r2SCAN+rVV10 predicts that the reaction Cl(surface) + 1/2 F2(g) → F(surface) + 1/2 Cl2(g) on Si0.5Ge0.5(100)(2×1) with one Cl per dimer atom, after Cl-to-F exchange of 3.3 Cl/nm² (1.23 nm² cell) (remark: this method missed its lab check on metals; one random arrangement of the alloy) has an avg. reaction energy, zero to current coverage of -2.02 eV.